| Formula | Case | Theory | Result |
|---|---|---|---|
| wurtzite GaN | Fe_Ga–In_Ga pair, charge 0, spin 5/2, about Cs symmetry, nucleus: Ga with 4 N at 1.94 to 1.95 Å, 3.15 Å from the atom with the most spin, mean of 2 alike | PBEsol on HSE06 geometries | e²qQ/h for ⁶⁹Ga 3.55 MHz; net unpaired spin inside the atomic Voronoi polyhedron 0.013 electrons |
| β-Ga2O3 | Sn_Ga–V_Ga pair, charge 0, spin 1, on the Ga site with 4 O at a mean 1.84 Å and the Ga site with 4 O at a mean 1.84 Å, about C2h symmetry, nucleus: Ga with 4 O at 1.82 to 1.86 Å, 4.28 Å from the atom with the most spin, mean of 2 alike | HSE | e²qQ/h for ⁶⁹Ga 15.5 MHz; EFG asymmetry parameter η 0.80; net unpaired spin inside the atomic Voronoi polyhedron 0.000 electrons |